the second transition state in the aqueous oxidation of the Si-H bond of Si(OSiH3)3-H (a cluster model of silicon's native oxide) by H2O2 with HCl (3 further explicit waters, etchant at 1 mol/L, its parts already together, multistep oxidation; at this point: H-O forms, Si-H breaks and O-O breaks) was studied in ωB97M-V/SMD//B3LYP-D4, where its Wiberg bond index of the Si–H bond to the leaving group equals 0.61, its IAO-derived charge of the silicon center equals 1.67 e and its leaving H atom charge (IAO) equals -0.21 e.